| Formula | Symmetry | Functional | S-wave velocity of the polycrystalline material [km s⁻¹] | Elastic Debye temperature θ_D [K] |
|---|---|---|---|---|
| Cs3RbAu2HCl | Pm | PET-OMat-S (machine-learned potential) | 1.073 | 100.7 |
| KRbIn2As2O | Cm | SevenNet-l3i5+D3(BJ) (machine-learned potential) | 1.602 | 178.5 |
| InAlB2Sb4 | Pmm2 | PET-MAD-S 1.6 (machine-learned potential) | 2.590 | 295.3 |
| PbSi5C6 | Pmm2 | r²SCAN | 5.731 | 834.8 |